Computed values

Compound  Case  Method  Remark  Ground-state intrinsic atomic orbital (IAO) charge on the aluminum atom [e]
amorphous Al2O3 on amorphous InGaZnO4  Al atom (bonded to 5 O at 1.75 to 2.18 Å; 0.1 Å into the amorphous InGaZnO4 from the interface) in a stack  HSE06  one small model of the interface  1.29
Al₂O₃ on the cation-terminated In₀.₅Ga₀.₅As(001) surface  Al atom (bonded to 4 O at 1.73 to 1.96 Å; 2.2 Å from the defect's centre; 1.7 Å into the amorphous Al2O3 from the interface) at an O vacancy (charge +2; 3.3 Å into the amorphous Al2O3 from the interface) in a stack  HSE06  one small model of the interface; the alloy is an ordered stand-in  1.36
In₂O₃(001) (bixbyite, Ia-3) with an amorphous Al₂O₃ overlayer  Al atom (bonded to 6 O at 1.83 to 2.16 Å; 4.4 Å into the amorphous Al2O3 from the interface) in a stack  HSE06  one small model of the interface  1.32
a-Al₂O₃/ZnO(11-20) heterostructure  Al atom (bonded to 5 O at 1.80 to 2.03 Å; 1.0 Å into the amorphous Al2O3 from the interface) in a stack  HSE06  one small model of the interface  1.22
a-Al₂O₃ on (-201)-oriented β-Ga₂O₃  Al atom (bonded to 4 O at 1.74 to 1.79 Å; 3.5 Å from the defect's centre; 3.7 Å into the amorphous Al2O3 from the interface) at an O vacancy (charge +2; 5.4 Å into the amorphous Al2O3 from the interface) in a stack  HSE06  one small model of the interface; the glass has partly ordered; includes a wider rearrangement of the stack; atoms move off their sites  1.34
a-Al₂O₃ on a-SiO₂  Al atom (bonded to 4 O at 1.71 to 1.85 Å; 2.1 Å from the defect's centre; 0.5 Å into the amorphous Al2O3 from the interface) at an O vacancy (charge +2; 0.5 Å into the amorphous SiO2 from the interface) in a stack  HSE06  one small model of the interface  1.40
layer of (100)-oriented o-HfO₂ with an amorphous Al₂O₃ underlayer  Al atom (bonded to 6 O at 1.79 to 2.18 Å; 0.8 Å into the amorphous Al2O3 from the interface) in a stack  HSE06  one small model of the interface  1.21
(001)Ge/Al₂O₃ structure  Al atom (bonded to 5 O at 1.80 to 2.18 Å; 6.0 Å into the amorphous Al2O3 from the interface) in a stack  HSE06  one small model of the interface  1.34
Al₂O₃ on GaAs(001) (Ga-term.)  Al atom (bonded to 5 O at 1.84 to 2.05 Å; 1.8 Å into the amorphous Al2O3 from the interface) in a stack  HSE06  one small model of the interface  1.35
heterostructure of Al₂O₃ on 4H-SiC with (0001) substrate orientation  Al atom (bonded to 4 O at 1.78 to 1.86 Å; 5.3 Å into the amorphous Al2O3 from the interface at the C face (000-1) of 4H-SiC) in a stack  HSE06  one small model of the interface  1.36
a-Al₂O₃ on a-InGa₃Zn₂O₈  Al atom (bonded to 4 O at 1.75 to 1.78 Å; 4.2 Å into the amorphous Al2O3 from the interface) in a stack  HSE06  one small model of the interface  1.38
Al₂O₃-on-Al₀.₂₅Ga₀.₇₅N heterostructure with (0001) substrate orientation  Al atom (bonded to 5 O at 1.83 to 1.97 Å; 1.7 Å into the amorphous Al2O3 from the interface at the Ga face (0001) of Al0.25Ga0.75N) in a stack  HSE06  one small model of the interface; the glass has partly ordered  1.33